| compound | space group | system | theory | remark | result |
|---|---|---|---|---|---|
| Bi$_{4}$O$_{7}$ | P$\bar{1}$ | - | GAM | doubtful | hole eff. mass (directional harmonic avg.) 2.086 m0 |
| Li2Sr2AsP | Pmc21 | - | r²SCAN | - | hole eff. mass (directional harmonic avg.) 0.390 m0; isotropic shear modulus μ (Hill approximation) 29.52 GPa; Young's modulus (Voigt–Reuss–Hill average) 72.20 GPa; maximum phonon frequency at Γ (simulation cell) 365.5 cm⁻¹; ΔH$_{mix}$ relative to LiSrAs (Pnma) and LiSrP (Pnma) 2.856 meV/atom; Poisson's ratio (Voigt–Reuss–Hill average) 0.223 |
| AgCd2AlS4 | I-42m | - | HSE | doubtful | hole eff. mass (directional harmonic avg.) 1.268 m0 |
| Mg5ZnGeO8 | Immm | - | GGA-PBEsol | doubtful | hole eff. mass (directional harmonic avg.) 1.576 m0 |
| Na$_{2}$FrP | Pmmn | - | mBEEF | - | hole eff. mass (directional harmonic avg.) 1.271 m0 |
| GeSnSiC3 | P1 | - | TASK | doubtful: the gap is so narrow that the bands may be inverted | hole eff. mass (directional harmonic avg.) 0.377 m0 |
| anti-K2NiF4-type Ca$_{4}$As$_{2}$O | - | - | EV93 | - | hole eff. mass (directional harmonic avg.) 0.387 m0 |
| CaSr$_{2}$P$_{4}$ | Fdd2 | - | SCAN | - | hole eff. mass (directional harmonic avg.) 1.583 m0 |
| ThOHCl | R$\bar{3}$m | two-dimensional structure, 2 layers | r2SCAN+D3(BJ) | - | hole eff. mass (directional harmonic avg.) 4.371 m0 |
| Li$_{8}$O$_{2}$Br$_{3}$Cl | Amm2 | - | PBEsol+D3 | - | hole eff. mass (directional harmonic avg.) 1.528 m0; ΔH$_{mix}$ relative to Li$_{4}$OBr$_{2}$ (I4/mmm) and Li$_{4}$OCl$_{2}$ (I4/mmm) 3.912 meV/atom |
| Hg$_{2}$CdMgTe$_{4}$ | R3m | - | r²SCAN | - | hole eff. mass (directional harmonic avg.) 0.092 m0 |
| BiLaO$_{3}$ | P2$_{1}$/c | - | r²SCAN | doubtful | hole eff. mass (directional harmonic avg.) 2.028 m0 |
| Be$_{2}$Si$_{2}$As$_{3}$P | C2 | - | DFT-LDA | - | hole eff. mass (directional harmonic avg.) 0.251 m0 |
| Tl$_{2}$Se$_{5}$ | C2/m | - | r²SCAN | doubtful | hole eff. mass (directional harmonic avg.) 0.429 m0 |
| BeMg$_{3}$Po$_{4}$ | P$\bar{4}$3m | - | GGA-PBEsol | - | hole eff. mass (directional harmonic avg.) 0.216 m0; isotropic shear modulus μ (Hill approximation) 12.56 GPa; Young's modulus (Voigt–Reuss–Hill average) 33.69 GPa; maximum phonon frequency at Γ (simulation cell) 382.0 cm⁻¹; ΔH$_{mix}$ relative to BePo (F$\bar{4}$3m) and MgPo (F$\bar{4}$3m) 31.36 meV/atom; Poisson's ratio (Voigt–Reuss–Hill average) 0.341 |
| CsBrF$_{6}$ | R$\bar{3}$m | - | HSE | doubtful | hole eff. mass (directional harmonic avg.) 3.725 m0 |
| Sr3CoC3P3 | P63/m | - | r²SCAN | doubtful | hole eff. mass (directional harmonic avg.) 1.018 m0 |
| Al$_{3}$N$_{2}$As | Cmc2$_{1}$ | - | r²SCAN | doubtful | hole eff. mass (directional harmonic avg.) 0.996 m0 |
| Zn$_{2}$BeS$_{3}$ | Imm2 | - | r2SCAN+D3(BJ)-ATM | - | hole eff. mass (directional harmonic avg.) 0.480 m0 |
| Cd$_{2}$Rb$_{2}$OSe$_{2}$ | C2/m | - | r²SCAN | - | hole eff. mass (directional harmonic avg.) 0.670 m0 |
| Ga$_{4}$In$_{8}$Sb$_{9}$P$_{3}$ | Fmm2 | - | HISS+SOC | - | hole eff. mass (directional harmonic avg.) 0.079 m0 |
| Au$_{2}$CaBa$_{3}$O$_{4}$Cl$_{2}$ | Pm | - | GGA-PBEsol | doubtful | hole eff. mass (directional harmonic avg.) 4.055 m0 |
| K$_{2}$RbI$_{3}$ | Immm | - | GGA-PBEsol | - | hole eff. mass (directional harmonic avg.) 1.011 m0; isotropic shear modulus μ (Hill approximation) 5.79 GPa; Young's modulus (Voigt–Reuss–Hill average) 14.92 GPa; Poisson's ratio (Voigt–Reuss–Hill average) 0.288; polycrystalline P-wave velocity 2.408 km/s |
| Na$_{2}$CsF$_{3}$ | Immm | - | r²SCAN | doubtful | hole eff. mass (directional harmonic avg.) 2.539 m0 |